Calculated properties

Crystal, Symmetry, System, Method, Remark, Result
rhombohedral Sb4Te3, "R-3m, no. 166", -, HSE06+D3(BJ), -, theoretical gap between filled and empty levels 0.090 eV
triclinic Hf4S4SeTe3, "P1, no. 1", "Sb_Te defect (site 3 of 3), 1 of 6 replaced", r2SCAN+D3(BJ), -, lattice constant a 3.732 Å; lattice constant b 6.463 Å; lattice constant c 13.28 Å; mean distance from the doped site to its 3 nearest neighbours 2.945 Å; change in volume per atom -0.616 %
tetragonal ZrTiPt2Si2, "P-4m2, no. 115", "N_Si defect (site 2 of 2), 1 of 8 replaced", r2SCAN+rVV10, -, substitution energy 4.01 eV
hexagonal Sr2NiCuSb2, "P-6m2, no. 187", "Al_Ni defect, 1 of 4 replaced", vdW-DF2, doubtful: it includes the strain energy of another functional's geometry, substitution energy -0.15 eV
monoclinic CdHg3ZnS5, "Cm, no. 8", "V_S^{×} defect (site 2 of 5), 30 atoms/cell", r²SCAN, -, mean outward shift of the defect site's first shell of neighbours -0.323 Å; largest shift of a host atom 0.807 Å
tetragonal Ca4Ga8Sn3Ge, "I4/mmm, no. 139", -, OFR2, doubtful: it includes the strain energy of another functional's geometry, energy of mixing from CaGa2Sn and CaGa2Ge in the P4/mmm structure 0.919 meV/atom
cubic MgIrAgIn, "F-43m, no. 216", -, HSE06, doubtful: it includes the strain energy of another functional's geometry, formation energy -0.25 eV per atom
triclinic ZnTe2V2O10, "P-1, no. 2", "Vac_O^{×} defect (site 1 of 5), 30 atoms/cell", HSE06, doubtful, theoretical widest gap near the Fermi level 2.123 eV
Sr4SnO6, R-3c, "neutral H interstitial, 44-atom cell", optB88-vdW, -, theoretical widest gap near the Fermi level 3.003 eV; theoretical gap between filled and empty levels 0.000 eV
orthorhombic Ca2PF, "Pmmn, no. 59", -, HSE12s, -, theoretical band gap 1.91 eV
Si4C3Ge, Pmm2, -, r²SCAN, -, density of states within about 0.4 eV of the Fermi level 0.097 states/eV per atom
monoclinic PbZnCd2SSe3, "Pm, no. 6", -, HSE06, -, density 5.631 g/cm³; mean distance to the nearest neighbour 2.562 Å; lattice constant a 6.296 Å; lattice constant b 4.232 Å; lattice constant c 8.527 Å; β of the conventional cell 95.93 °
CuGaSiSe4, I-4, "neutral Li interstitial, 35-atom cell", HSE06, -, theoretical widest gap near the Fermi level 2.501 eV; theoretical gap between filled and empty levels 0.000 eV
monoclinic Pd2InSb(010) surface, "P2_1/c, no. 14", 9.4 Å thick, PBEsol, doubtful: this method may have relaxed the cell to another structure than the given one, work function 4.32 eV
Ti4CuAl, P4/mmm, -, MS0, -, density of states within about 0.4 eV of the Fermi level 0.827 states/eV per atom
Fe7Si, I4/mmm, "(100) surface, 7.9 Å film", HISS, doubtful: it includes the strain energy of another functional's geometry, surface energy 1.86 J/m²
diamond cubic Sn, -, "Lu_Sn defect, 1 of 32 replaced", r²SCAN, -, density of states within about 0.4 eV of the Fermi level 0.203 states/eV per atom
hcp Mg, "P6_3/mmc, no. 194", "Pb_Mg defect, 1 of 36 replaced", PBEsol, -, density of states within about 0.4 eV of the Fermi level 0.381 states/eV per atom
hexagonal AuAg2, "P-62m, no. 189", "Cu_Au defect (site 1 of 2), 1 of 9 replaced", PBEsol, -, substitution energy 0.30 eV
YSi3, I4/mmm, "W substituting for Y (17-fold site), 1 in 8", HSE06, -, density of states within about 0.4 eV of the Fermi level 0.321 states/eV per atom
rhombohedral Hg4ZnSe2Te3(11-20) surface, "R3m, no. 160", 4.4 Å thick, r2SCAN+rVV10, doubtful: it includes the strain energy of another functional's geometry, surface energy 0.21 J/m²
tetragonal TiCrAl6, "P4/mmm, no. 123", -, PBEsol, -, lattice constant a 3.786 Å; lattice constant c 8.274 Å
tetragonal Hf2CuAs4, "P-4m2, no. 115", "Ag_Cu defect, 1 of 4 replaced", PBEsol, -, density of states within about 0.4 eV of the Fermi level 0.234 states/eV per atom
tetragonal Ta2TiO6(001) surface, "P4_2/mnm, no. 136", 8.9 Å thick, r²SCAN, -, theoretical smallest direct gap 0.836 eV
Cu3Au-type Ni3Sn, -, "Ti_Sn defect, 12.5% Ti-doped", PBEsol, -, density of states within about 0.4 eV of the Fermi level 0.789 states/eV per atom
tetragonal KTlCl4(001) surface, "I4_1/a, no. 88", 11.3 Å thick, WC, -, theoretical band gap 2.21 eV
orthorhombic Hf2IrSi2, "Immm, no. 71", -, PET-MAD-S 1.6 (machine-learned potential), -, formation energy -0.98 eV per atom
tetragonal Mg2LaSi2, "I4/mmm, no. 139", "V_Mg^{×} defect, 25 atoms/cell", LDA, -, density of states within about 0.4 eV of the Fermi level 0.503 states/eV per atom
orthorhombic CuAlSeTe, "I2_12_12_1, no. 24", "Sb_Se defect, 1 of 8 replaced", SevenNet-0 (machine-learned potential), -, substitution energy 1.37 eV
trigonal Bi2InSb3Te9, "P3m1, no. 156", "Sn_Bi defect (site 1 of 2), 1 of 6 replaced", r2SCAN+D3(BJ), -, substitution energy 0.27 eV
hexagonal ZrCoC, "P-62m, no. 189", "C_i^{×} defect, 27 atoms/cell", HSE06, -, density of states within about 0.4 eV of the Fermi level 0.194 states/eV per atom; spin polarisation near the Fermi level 51.14 %; net spin moment of the cell 10.23 μB; largest spin moment on one atom 1.540 μB
tetragonal Sc5FeZn4(110) surface, "P4/mmm, no. 123", 6.8 Å thick, HSE12, -, theoretical band gap 0.00 eV